Computed values

Calculations on B on Ga's site next to S on N's site in wurtzite GaN (P63mc) (charge +1, atom: B with 3 N at 1.59 to 1.60 Å and 1 S at 2.08 Å, part of the defect) with PBEsol ΔSCF on r2SCAN geometries (remark: such values missed their lab check, which had only other elements) yield a ΔE_B(B 1s) relative to B_Ga (q = 0) of 0.45 eV.
With HSE06 ΔSCF on r2SCAN+rVV10 geometries, we obtain for a B atom (bonded to 3 F, and to O of the surface) of intact adsorbed BF3 on pristine MgO(100) (coverage 0.71 per nm²) (remark: not checked against measurements) a B 1s BE shift from B with 3 bonded F neighbors in BF₃ vapor of -4.27 eV.
With PBEsol ΔSCF on r2SCAN+rVV10 geometries, we obtain for a B atom (in B2H5; bonded to 3 H and B, and to 3 Mo of the surface) of the adsorbed product of the step B2H6 → H* + B2H5* (B2H6 dissociates at its B-H bond) on bare Mo(110) (coverage 0.89 per nm²) (remark: not checked against measurements; the product may have lower forms) a B 1s binding energy shift with respect to B bound to 4 H and another B in gaseous B₂H₆ (adsorbate-free surface's work function added) of -2.51 eV.
Calculations on B on N's site next to C on N's site in h-BN (P63/mmc) (at the measured lattice, charge +1, atom: B with 3 B at 1.55 to 1.90 Å and 1 C at 1.68 Å, part of the defect) with r2SCAN ΔSCF (remark: such values missed their lab check, which had only other elements; less sure, as charge may have moved towards the hole) yield a B 1s XPS chemical shift relative to the defect-free host of -0.39 eV and a final-state contribution to the B 1s core-level shift relative to the perfect crystal of -1.17 eV.